| compound | system | method | shortest Mo-Si distance from the solute [Å] | shortest Mo-W distance from the solute [Å] | Bader charge of the Mo solute [e] | Hirshfeld magnetic moment of the Mo solute [μB] | Voronoi volume of the Mo solute [Å³] |
|---|---|---|---|---|---|---|---|
| Mo substituting for Si at the (211) twin boundary in C11b WSi2 | most stable site, one solute atom per 0.85 nm² | r2SCAN | 2.61 | 2.66 | 0.44 | 0.00 | 15.4 |